{"formula": "fully NH-covered TiN(111), with NH on the N sites that continue the bulk lattice", "case": "surface Ti atom (bonded to 3 N, and to 2 F of the adsorbate; 1.0 Å above the adsorbate-free surface's top heavy atom) beside reacted ClF3 (split into ClF2 (on Ti) and F (on Ti)), surface coverage 1.08 nm⁻²", "xc": "r²SCAN+rVV10", "remark": "an idealized termination; other products may be lower", "Ti-N bond length (min) [Å]": 1.91, "longest Ti-N bond distance [Å]": 2.03, "smallest r(Ti–F) to the adsorbed species [Å]": 1.81, "length of the longest titanium–fluorine bond to the adsorbed species [Å]": 1.98}